Calculated properties

Calculations on the gas-phase reaction LuF3 → LuF2 + F with a collision-limit estimate on r2SCAN-D4//PBE0-D3(BJ) (remark: not checked against measurements) yield a log10 of an upper bound on the high-pressure rate constant in s⁻¹ at 200 °C of -51.6, a log10 of an upper bound on the high-pressure rate constant in s⁻¹ at 300 °C of -39.7 and a log10 of an upper bound on the high-pressure rate constant in s⁻¹ at 400 °C of -31.3.